First-principles data

Q: What does BLYP give for CdPb2S4Sn (R3m, no. 160)?
A: The heat of formation is -0.52 eV/atom.